{"compound": "ScNiPd", "space_group": "C2/m, monoclinic", "method": "r2SCAN meta-GGA", "3d orbital population per Sc atom (occupied states)": 1.9, "centroid of the occupied Sc 3d PDOS (E_F = 0) [eV]": -2.55, "3d orbital population per Ni atom (occupied states)": 8.9, "centroid of the occupied Ni 3d PDOS (E_F = 0) [eV]": -1.66, "4d orbital population per Pd atom (occupied states)": 9.3, "centroid of the occupied Pd 4d PDOS (E_F = 0) [eV]": -3.63}
{"compound": "C5H5O4Cl", "space_group": "P-1, triclinic", "method": "r2SCAN+rVV10", "3p orbital population per Cl atom (occupied states)": 5.0, "band center ε_3p − E_VBM of occupied Cl states [eV]": -2.62}
{"compound": "FePO4", "space_group": "Pc", "method": "r2SCAN+U", "3d orbital population per Fe atom (occupied states)": 5.7, "band center ε_3d − E_VBM of occupied Fe states [eV]": -5.16, "3p orbital population per P atom (occupied states)": 1.0, "band center ε_3p − E_VBM of occupied P states [eV]": -4.92, "2p orbital population per O atom (occupied states)": 5.1, "band center ε_2p − E_VBM of occupied O states [eV]": -2.68}
{"compound": "Cu2CdGeTe4", "space_group": "I-42m", "method": "r2SCAN+rVV10", "4p orbital population per Ge atom (occupied states)": 2.4, "5s orbital population per Te atom (occupied states)": 1.8, "band center ε_5s − E_VBM of occupied Te states [eV]": -11.76, "5p orbital population per Te atom (occupied states)": 4.6, "band center ε_5p − E_VBM of occupied Te states [eV]": -3.28}